First-principles data

compound	space group	case	functional	remark	total-energy difference E − E_R3m [meV atom⁻¹]
wurtzite carborundum	-	starting from the wurtzite structure	DFT (r2SCAN)	-	4.13
SiSn	Pm-3m, #221	-	GFN1-xTB (tight binding)	-	-108.3
CaBi2O4	Imma	-	DFT-PBEsol	doubtful: it includes the strain energy of another functional's geometry	-23.69